First-principles data

With r2SCAN, we obtain for CoMnP2 in Pmn2_1 a cell volume per atom of 12 Å³/atom.

Calculations on Zr23TcN12 in Pmm2 (no spin) with r2SCAN yield a cell volume per atom of 16 Å³/atom.

With r2SCAN, we obtain for As3Ga4N in P-43m a cell volume per atom of 19 Å³/atom.

Calculations on Ir3Ru4 in R-3m with r2SCAN yield a cell volume per atom of 14 Å³/atom.